Calculated properties

3C-SiC in F-43m, Co on Si's site, charge +1, no free-carrier scattering, 1e20 defects/cm³ / PBEsol (partly with r²SCAN force constants) + T-matrix and Boltzmann transport (remark: the same calculation in r2SCAN missed its lab check on dopants that give free carriers; from a small supercell, whose images affect the defect strongly) / mean inverse phonon lifetime at 2 THz from the defect mass difference alone 0.10 ns⁻¹ / mean inverse phonon lifetime at 3 THz from the defect mass difference alone 0.63 ns⁻¹ / mean inverse phonon lifetime at 4 THz from the defect mass difference alone 2.8 ns⁻¹ / mean inverse phonon lifetime at 6 THz from the defect mass difference alone 42 ns⁻¹ / mean inverse phonon lifetime at 8 THz from the defect mass difference alone 90 ns⁻¹ / mean inverse phonon lifetime at 12 THz from the defect mass difference alone 40 ns⁻¹